- an SnS-type monolayer of GeS, at +2% strain along the zigzag axis with the other axis held, in a form with the polar displacement turned along the zigzag axis, on the polar form's lattice: r2SCAN+rVV10 (remark: not checked against measurements) ΔE vs. the polar structure 804.14 meV per 4-atom cell